According to r²SCAN, Fr2CuF6 (space group I4/mmm) has a NN Cu–F separation of 1.76 Å and a NN Fr–F separation of 3.24 Å.